First-principles data

chalcopyrite CuBSe₂ [I4̄2d], bismuth dopant on a copper site (Bi_{Cu}), 1 out of 10 by RS-DDH → calculated largest gap near E_F 1.129 eV, calculated energy gap between occupied and unoccupied states 0.704 eV
half-Heusler ZrRuSb by PBEsol+DMFT → largest screened d-shell local moment in the paramagnetic phase 0.132 μ_B, max. instantaneous d moment 1.453 μ_B
Hf2ZrS4Te2 [C2/m] by rVV10 → bulk modulus B 30 GPa
Zr₂MoB₆ [P6/mmm], (101̄0) surface, 13.9 Å thick film by r²SCAN+SOC → mean density of states in a window of roughly ±0.2 eV centred on E_F 0.366 states/eV per atom